Simulation summary

With r2SCAN with HSE06 band edges, we obtain for C on O's site in SnTe3O8 (Ia-3) (site 16c at 0.17 0.17 0.17, in the growth that favours it most) (remark: further charges may be stable) a formation energy in the +4 charge state with the Fermi level at the valence band maximum of -6.17 eV, a formation energy in the +3 charge state with the Fermi level at the valence band maximum of -3.28 eV, a formation energy in the +2 charge state with the Fermi level at the valence band maximum of -0.42 eV, a formation energy in the +1 charge state with the Fermi level at the valence band maximum of 2.92 eV, a formation energy in the -1 charge state with the Fermi level at the valence band maximum of 8.20 eV and a formation energy in the -2 charge state with the Fermi level at the valence band maximum of 10.86 eV.